Simulation summary

monoclinic Zn2Sn3O8 in C2/m, at 300 K by r²SCAN → force from third-order IFCs as % of that from second-order IFCs at classical thermal displacements 16, four-phonon percentage of the total scattering rate of heat-carrying phonons 5, coherence contribution to lattice thermal conductivity in percent 1
cubic MoZn6 in Fm-3m by r²SCAN → F_vib(50 K) 27 meV atom⁻¹, F_vib(100 K) 23 meV atom⁻¹, F_vib(200 K) 2 meV atom⁻¹, F_vib(298 K) -30 meV atom⁻¹, F_vib(600 K) -171 meV atom⁻¹, F_vib(1000 K) -418 meV atom⁻¹